Li1 Ni2 O6 Te1 (R3) was studied in r2SCAN+U, where its average QTAIM atomic volume of Li equals 3.1 Å^3, its average QTAIM atomic volume of Ni equals 8.3 Å^3, its average QTAIM atomic volume of Te equals 8.6 Å^3 and its average QTAIM atomic volume of O equals 12.3 Å^3.

Within r2SCAN+U+rVV10, C1 Fe1 O7 S1 (P-1) is found to have an average QTAIM atomic volume of Fe of 7.6 Å^3, an average QTAIM atomic volume of C of 3.3 Å^3, an average QTAIM atomic volume of S of 3.4 Å^3 and an average QTAIM atomic volume of O of 15.6 Å^3.